| formula | case | theory | on-site force constant along the stiffest axis (all other atoms fixed) [eV/Å²] | middle eigenvalue of the on-site force-constant matrix with all other atoms held fixed [eV/Å²] | on-site IFC (softest axis, other atoms fixed) [eV/Å²] |
|---|---|---|---|---|---|
| 2H-AlN | complex formed by a substitutional O impurity at the N site and a substitutional Ge impurity at the Al site, charge 0, Cs symmetry, atom: the defect's O, with 3 Al as neighbours | DFT-r2SCAN | 23.5 | 22.9 | 9.30 |